Computed values

Sr2Ir2GaSi (P4mm), neutral interstitial argon atom, 24-atom cell, from the pure elements | AM05 (remark: doubtful: it includes the strain energy of another functional's geometry) | E_form: 2.53 eV
In3GaTe3S (Cm), neutral missing sulfur atom, 32-atom cell, from the pure elements | PBEsol | E_form: 1.84 eV
TiMoMn4 (F-43m), neutral titanium-on-molybdenum antisite defect, 24-atom cell, from the pure elements | PET-OMat-S (machine-learned potential) | E_form: -0.72 eV
Ca2Au4AgGa3 (P-4m2), neutral interstitial gallium, 30-atom cell, from the pure elements | HSE06 (remark: doubtful: it includes the strain energy of another functional's geometry) | E_form: 0.86 eV